First-principles data

Task: estimate the r²SCAN (on a learned potential's structure) result for a Σ3 (111) twin boundary in iridium.
Answer: specific grain boundary resistance 0.09279 fΩ m²